Simulation summary

Calculations on Mo(C6H6)2 adsorbed on a full inhibitor layer of bis(dimethylamino)dimethylsilane (bound by SiMe2(NMe2)2 + H* → SiC4H12N* + C2H7N; 1.8 per nm²), less one molecule per cell, on amorphous Al2O3 with 7.2 OH/nm² (1.11 nm² cell) with r²SCAN+rVV10 (remark: not checked against measurements; a structure isn't fully relaxed; one patch of a glass that a learned potential made; the slab has a lower form) yield a ΔE_ads for the molecularly adsorbed state (negative = stable) of -1.05 eV.